Simulation summary

At the r2SCAN meta-GGA level, the point defect P_O (site 1 of 3) in magnesium orthovanadate (Cmce, no. 64) (1-in-16 replacement) shows a total magnetization of the cell of 1 μ_B and a largest on-site spin moment of 0.407 μ_B.

At the HSE06 hybrid DFT level, zirconium aluminum indium nitride (Zr12Al5InN6) (P-62m, no. 189) (remark: doubtful: it includes the strain energy of another functional's geometry) shows a ΔEf of -1.22 eV atom⁻¹.

At the r2SCAN meta-GGA level, Pt4PdZn5 intermetallic (P4/mmm, no. 123) shows a ΔEf of -0.62 eV atom⁻¹.

At the r2SCAN meta-GGA level, scandium iron indium germanide (Sc3FeIn3Ge2) (P-62m, no. 189) (remark: doubtful: it includes the strain energy of another functional's geometry) shows a ΔEf of -0.44 eV atom⁻¹.

According to r2SCAN+D3(BJ), the neutral point defect V_S (site 2 of 5) in hafnium zirconium tantalum sulfide (Hf2Zr2TaS10) (P-3m1, no. 164) (supercell size: 45 atoms) has a mean radial displacement of the defect's first coordination shell (positive outward) of 0.412 angstrom and a largest host-atom relaxation distance of 0.440 angstrom.

At the DFT (PBEsol) level, the ordered W0.25Mo0.75Ru(11-20) surface (P-6m2, no. 187) (d_slab = 4.1 Å) shows a workfunction of 4.18 eV.

According to DFT-LDA, Sn substituting for V in Cs2AgVS4 (Fddd) (16.7% Sn) has a theoretical widest DOS gap near the Fermi level EF of 1.316 eV and a theoretical gap between the highest occupied and lowest unoccupied levels of 0.000 eV.

According to HSE06 hybrid DFT, the neutral point defect V_In in Sc6ZnIn intermetallic (P4/mmm, no. 123) (supercell size: 32 atoms) has a DOS within ~0.4 eV of EF of 1.075 states/eV per atom.

According to DD-r2SCANH, ordered SrSe0.75Te0.25 (I4/mmm, no. 139) has a theoretical E_gap of 3.43 eV.

At the HSE12s level, the scandium aluminate(010) surface (P2_1/m, no. 11) (d_slab = 6.5 Å) shows a CBM depth below vacuum of 1.49 eV.

At the HSE06 hybrid DFT level, the neutral point defect Si_Cr in LaCr2Si2C (P4/mmm, no. 123) (relative to the pure elements, supercell of 24 atoms) (remark: doubtful: it includes the strain energy of another functional's geometry) shows a defect formation enthalpy ΔHf of -1.74 eV.

At the PET-OMAD-S (machine-learned potential) level, the (11-20) facet of cesium yttrium cadmium bromide (CsYCdBr6) (P312, no. 149) (d_slab = 3.6 Å) shows a γ_surf of 0.14 J/m^2.

According to DFT (PBEsol), MgPt7 intermetallic (Fm-3m, no. 225) has a DOS within ~0.4 eV of EF of 1.016 states/eV per atom.

According to PET-OMat-S (machine-learned potential), the point defect Ga_Zn in lanthanum iron zinc carbide (La2FeZnC) (P4/mmm, no. 123) (1-in-6 replacement) has an energy of substitution of -0.37 eV.

According to r2SCAN meta-GGA, the (11-20) facet of scandium hafnium tin carbide (Sc3HfSn2C2) (P3m1, no. 156) (d_slab = 8.3 Å) has an average nearest-neighbor distance of 2.389 angstrom, a film thickness measured between the outermost atomic centers of 6.706 angstrom and a shortest nearest-neighbor distance of 2.103 angstrom.

According to r2SCAN+SOC, Ca2IrPt3Al4 (C222) has a DOS within ~0.4 eV of EF of 0.378 states/eV per atom.

According to DFT-LDA, Ti8MnWCo2 (C2/m) has a DOS within ~0.4 eV of EF of 1.253 states/eV per atom.

According to HISS, the barium azide(010) surface (P2_1/m, no. 11) (d_slab = 6.5 Å) has a theoretical E_gap of 5.41 eV.

According to r2SCAN meta-GGA, the (110) surface of MgTaIrZn (F-43m) (17.7 Å film) has a γ_surf of 1.86 J/m^2.

At the HISS level, a sheet of Mn2SnS6 (C2/m) (1 layer) shows a largest on-site spin moment of 3.605 μ_B.

According to DFT (PBEsol), the (100) facet of beryllium zinc sulfide (BeZnS2) (Pmn2_1, no. 31) (d_slab = 10.8 Å) has a CBM depth below vacuum of 3.35 eV.

According to HSE06 hybrid DFT, the Zn3Se2Te(100) surface (I-4m2, no. 119) (d_slab = 8.2 Å) has a γ_surf of 0.30 J/m^2.

At the HSEsol level, the (10-10) facet of CuPd6AuSn4 intermetallic (P-3m1, no. 164) (d_slab = 3.9 Å) (remark: doubtful: it includes the strain energy of another functional's geometry) shows a γ_surf of 1.30 J/m^2.

According to PET-OMat-S+D3(BJ) (machine-learned potential), La3Au3AsP2H3 (R3, no. 146) has a polycrystalline shear wave velocity of 2.306 km s⁻¹ and a Debye temperature from elastic constants of 294.4 K.